Calculated properties

SevenNet-0 (machine-learned potential) predicts that the magnesium copper phosphide MgCu4P2 in #166 (ε_[11-20] = +2%, uniaxial) has an average volume per atom of 13.8 A^3/atom.

rMS-RPBEl gives the yttrium cobalt fluoride YCoF6 in #148 a net magnetic moment μ of 0.50 μB/atom.

AK13 gives the potassium strontium cadmium antimonide K2SrCdSb2 in #115 a direction-averaged optical dielectric constant of 6.310 and a direction-averaged n(0) of 2.512.

MACE-MPA-0 (machine-learned potential) gives the Co-Mn-Pd-Ni compound Co3Mn2Pd2Ni in #115 a G_VRH of 69.42 GPa, a Young's modulus (Voigt–Reuss–Hill average) of 179.5 GPa, a single-crystal elastic constant C11 of 213.6 GPa, a single-crystal elastic constant C12 of 137.4 GPa, a single-crystal elastic constant C13 of 107.1 GPa and a single-crystal elastic constant C33 of 181.5 GPa.

HSE06 gives RbKCu2H4 in F-43m an E_f of -0.12 eV per atom.

PBEsol gives the Rh-Cu-Al compound RhCu3Al4 in #123 an average volume per atom of 13.0 A^3/atom.

SevenNet-l3i5 (machine-learned potential) gives the manganese aluminum indium nitride Mn2AlInN in #123 an average volume per atom of 12.4 A^3/atom.

CHGNet 0.3.0 (machine-learned potential) predicts that the iridium tungsten oxide IrWO4 in #109 (ε_[100] = -1.6%, uniaxial) has an average volume per atom of 11.5 A^3/atom.

PBEsol gives BaNa6P in R-3m a DOS near EF (about ±0.2 eV) of 0.511 states/eV per atom.

r2SCAN gives Sr4GeSeCl2 in #10 (remark: doubtful: the gap is so narrow that the bands may be inverted) a directional harmonic mean hole mass ⟨1/mh*⟩⁻¹ of 0.270 m_0.

r2SCAN gives Ba3Nb2SnO9 in P-3m1 an a-axis length of 5.826 Å, a c of 7.123 Å, a density ρ of 6.824 g/cm3, an average nearest-neighbor distance of 2.220 Å, a shortest center-to-vertex distance in the Sn coordination polyhedron of 2.071 Å and a first-shell Sn bond distance (max.) of 2.071 Å.

r2SCAN gives ordered AlTa0.5Nb0.5O4 in #8 (-3% (100) biaxial strain, out-of-plane dimension fixed) an effective mass of electrons of 1.54 m_0.

r2SCAN predicts that the hafnium nickel silicide HfNiSi3 in #10 (+0.8% isotropic strain within the (100) plane) has a DOS near EF (about ±0.2 eV) of 0.176 states/eV per atom, an E_strain of 1.961 meV/atom and an average in-plane stress (σxx + σyy)/2 (tensile > 0) of 2.719 GPa.

r2SCAN gives ordered In0.5Ga0.25Al0.25N in #44 (+2% (001) biaxial strain, out-of-plane dimension fixed) a computed minimum vertical band gap of 0.784 eV.

DD-PBE0 predicts that zircon LuVO4 has a computed Eg of 4.94 eV. When it is measured, the band gap is 3.8 eV (single crystal).

revTPSS predicts that LaBaO2Br in I4mm has an average volume per atom of 24.1 A^3/atom.

OFR2 predicts that the calcium palladium ruthenium germanide CaPdRuGe2 in #119 (remark: doubtful: it includes the strain energy of another functional's geometry) has an E_f of -0.63 eV per atom.

PBEsol gives the Zr-Co-Ga compound ZrCoGa5 in #123 a DOS near EF (about ±0.2 eV) of 0.376 states/eV per atom.

r2SCAN predicts that LiVPtZn in F-43m has an E_f of -0.43 eV per atom.

MEAM (force field) gives L12 TiPd3 in Pm-3m (remark: without LO-TO splitting) a highest optical phonon frequency at Γ of 260 cm⁻¹.

PBEsol predicts that the Mn-Pb compound MnPb4 in #69 (+2% (001) biaxial strain, out-of-plane dimension fixed) (remark: not the ground state) has a net magnetic moment μ of 0.00 μB/atom.

optB88-vdW gives Na3Cu3P2Se2S6 in P1 (remark: doubtful) a directional harmonic mean hole mass ⟨1/mh*⟩⁻¹ of 1.293 m_0.

r2SCAN+SOC gives the Hf-Cr-Ru-Al compound HfCrRuAl in #216 a net magnetic moment μ of 0.75 μB/atom.

vdW-DF-cx predicts that Ba2SrI6 in P-62m (+1.6% uniaxial strain along [11-20]) has an E_strain of 0.945 meV/atom and a uniaxial tensile stress (negative in compression) of 0.471 GPa.